Computed values

With DFT (r2SCAN), we obtain for a Ga atom (bonded to 5 O; to 4 O without the defect; 3.60 Å from the defect) at an O vacancy holding one H (charge +1; as H on metal; the missing O was bonded to 2 In and 1 Zn; nearest metals Zn at 2.1 Å, In at 2.1 Å, In at 2.1 Å, Ga at 3.0 Å and Zn at 3.5 Å) in a-InGaZnO₄ model prepared by cooling at 3 K/ps (remark: such values missed their lab check; a learned potential made the glass) a quadrupole interaction constant C_Q of the ⁷¹Ga nucleus of 18.7 MHz and a η (EFG) of 0.84.